Task: estimate the DFT-r2SCAN result for an O atom (neighbours Zn at 1.98 Å (which has 6 O), Zn at 2.00 Å (4 O), In at 2.17 Å (5 O), In at 2.18 Å (6 O)) in a-InGaZnO4 model prepared by cooling at 270 K/ps (quenched structure 7, no defects) (remark: not checked against measurements; a learned potential made the glass).
Answer: initial-state oxygen 1s core-electron binding energy minus its mean value in the film without defects 0.11 eV